[r2SCAN+U] NbV3P6O24 in P1: mean Bader charge (Nb) = 3.03 e, mean Bader charge (V) = 2.42 e, mean Bader charge (P) = 3.92 e, mean Bader charge (O) = -1.41 e
[DFT (r2SCAN)] Mo2YLaC3 in Cm: mean Bader charge (La) = 1.49 e, mean Bader charge (Y) = 1.73 e, mean Bader charge (Mo) = 0.92 e, mean Bader charge (C) = -1.69 e
[r2SCAN+rVV10] C18H17FN2O in P-1: mean Bader charge (C) = 0.20 e, mean Bader charge (H) = 0.06 e, mean Bader charge (O) = -1.16 e, mean Bader charge (N) = -1.30 e, mean Bader charge (F) = -0.70 e
[DFT (r2SCAN)] Pd8Ga2Si in C2/m: mean Bader charge (Pd) = -0.30 e, mean Bader charge (Ga) = 0.66 e, mean Bader charge (Si) = 1.05 e
[DFT (r2SCAN)] RhMgAsO6 in P-31c: mean Bader charge (Mg) = 1.78 e, mean Bader charge (Rh) = 1.79 e, mean Bader charge (As) = 2.86 e, mean Bader charge (O) = -1.07 e
[r2SCAN+rVV10] C38H30CuN4O4 in P-1: mean Bader charge (N) = -0.99 e, mean Bader charge (H) = 0.10 e, mean Bader charge (Cu) = 1.15 e, mean Bader charge (C) = 0.10 e, mean Bader charge (O) = -1.01 e
[DFT (r2SCAN)] Zr6RhGe2 in P-62m: mean Bader charge (Zr) = 1.03 e, mean Bader charge (Rh) = -2.36 e, mean Bader charge (Ge) = -1.90 e
[DFT (r2SCAN)] Y2Pt4Al3Sn in P-4m2: mean Bader charge (Y) = 1.83 e, mean Bader charge (Pt) = -2.38 e, mean Bader charge (Al) = 1.86 e, mean Bader charge (Sn) = 0.28 e
[DFT (r2SCAN)] Ag2AuF in P4/mmm: mean Bader charge (Ag) = 0.46 e, mean Bader charge (Au) = -0.17 e, mean Bader charge (F) = -0.75 e
[r2SCAN+U] NiTi3Sn2P6O24 in R3: mean Bader charge (Ni) = 1.45 e, mean Bader charge (Ti) = 2.50 e, mean Bader charge (Sn) = 1.54 e, mean Bader charge (P) = 3.90 e, mean Bader charge (O) = -1.48 e
[r2SCAN+rVV10] CaC2O4N4H6 in P2_1/c: mean Bader charge (Ca) = 1.64 e, mean Bader charge (C) = 2.18 e, mean Bader charge (O) = -1.33 e, mean Bader charge (N) = -0.83 e, mean Bader charge (H) = 0.44 e
[r2SCAN+rVV10] Nb3SeI6Br in P3m1: mean Bader charge (Nb) = 1.33 e, mean Bader charge (Se) = -0.76 e, mean Bader charge (I) = -0.43 e, mean Bader charge (Br) = -0.63 e
[DFT (r2SCAN)] Ca2NiRhGe2 in P-4m2: mean Bader charge (Ca) = 1.33 e, mean Bader charge (Ni) = -0.25 e, mean Bader charge (Rh) = -0.81 e, mean Bader charge (Ge) = -0.80 e
[DFT (r2SCAN)] RuV2Nb3 in Cmmm: mean Bader charge (Nb) = 0.32 e, mean Bader charge (V) = 0.24 e, mean Bader charge (Ru) = -1.46 e
[DFT (r2SCAN)] Ga3Ni2Mg in Cmcm: mean Bader charge (Mg) = 1.56 e, mean Bader charge (Ni) = -0.79 e, mean Bader charge (Ga) = 0.01 e
[DFT (r2SCAN)] W4B3 in C2/m: mean Bader charge (W) = 0.76 e, mean Bader charge (B) = -1.01 e
[DFT (r2SCAN)] PtLa2KO5 in P4/mbm: mean Bader charge (K) = 0.84 e, mean Bader charge (La) = 2.12 e, mean Bader charge (Pt) = 1.06 e, mean Bader charge (O) = -1.23 e
[DFT (r2SCAN)] IrNa4O5 in P-1: mean Bader charge (Na) = 0.87 e, mean Bader charge (Ir) = 2.20 e, mean Bader charge (O) = -1.13 e
[r2SCAN+rVV10] AuClF2 in Pnna: mean Bader charge (Au) = 1.24 e, mean Bader charge (Cl) = -0.13 e, mean Bader charge (F) = -0.56 e
[DFT (r2SCAN)] CoMnB2 in Amm2: mean Bader charge (Mn) = 0.84 e, mean Bader charge (Co) = 0.29 e, mean Bader charge (B) = -0.56 e
[r2SCAN+rVV10] AsF5 in P63/mmc: mean Bader charge (As) = 3.21 e, mean Bader charge (F) = -0.64 e
[r2SCAN+rVV10] Os2OF8 in C2/m: mean Bader charge (Os) = 2.65 e, mean Bader charge (O) = -0.83 e, mean Bader charge (F) = -0.56 e
[r2SCAN+rVV10] FeMo2O10 in P-1: mean Bader charge (Fe) = 1.89 e, mean Bader charge (Mo) = 2.81 e, mean Bader charge (O) = -0.75 e
[DFT (r2SCAN)] Ga3W2V4C3 in C2/c: mean Bader charge (V) = 1.22 e, mean Bader charge (W) = 0.90 e, mean Bader charge (Ga) = -0.49 e, mean Bader charge (C) = -1.73 e